Simulation summary

| crystal | case | functional | remark | core-level C 1s binding-energy shift (relative to C bonded to 3 H and N in gaseous Me2NNH2) [eV] |
|---|---|---|---|---|
| SiO2(101) (α-cristobalite, single SiOH: 4.9 nm⁻²) | C atom (in C8H23HfN4; bonded to 3 H and N; C-N 1.45 Å; one of 2 alike) of the adsorbed product of the step O-Hf(NEtMe)3* + Me2NNH2 → O-Hf(NEtMe)2(NHNMe2)* + HNEtMe (earlier: Hf(NEtMe)4 binds at O-H and loses NEtMe as HNEtMe), coverage 0.61 per nm² | HSE06 ΔSCF on r2SCAN+rVV10 geometries | not checked against measurements; the product may have lower forms | -0.62 |